Computed values

A surface F atom (bonded to Al; 0.1 Å below the adsorbate-free surface's top heavy atom; one of 4 alike) beside intact adsorbed H2S on AlN(0001), with three F for every four top Al atoms (coverage 1.00 per nm²) was studied in r²SCAN+rVV10 (remark: the slab has an unscreened polarization field; a bond of the surface opens), where its F-Al bond distance equals 1.67 Å.